unsupported 5-cation-layer ZrO2 (111) slab cleaved from the cubic Fm-3m phase, at -3% biaxial strain, bare, held to its symmetry | r²SCAN on r²SCAN+rVV10 geometries (remark: not checked against measurements) | energy of the equally strained crystal that it was cut from relative to the bulk monoclinic (P21/c) phase without strain: 236.3 meV per cation
free-standing (101) slab of tetragonal (P42/nmc) Hf0.5Zr0.5O2 with 5 cation layers, indexed on a 3.6 × 3.6 × 5.2 Å cell, Hf and Zr in alternate planes, at +3% biaxial strain, bare | PBEsol on r²SCAN+rVV10 geometries (remark: not checked against measurements) | energy of the equally strained crystal that it was cut from relative to the bulk monoclinic (P21/c) phase without strain: 148.3 meV per cation